Simulation summary

* Ca2Sc2O5 (space group P-3m1), (10-15) surface: r2SCAN+rVV10 (remark: may be polar) surface energy 1.37 J/m²
* (100)-oriented Zr<sub>8</sub>O<sub>2</sub>N<sub>3</sub> surface (space group C2/m, No. 12): r2SCAN meta-GGA surface energy 1.83 J/m²
* Na3Li4SrAg2Mg2Te8 (space group C2/m), (401) surface: r2SCAN meta-GGA surface energy 0.28 J/m²
* (221)-oriented Mn<sub>2</sub>NbGa surface (space group Cmcm, No. 63): r2SCAN meta-GGA surface energy 1.85 J/m²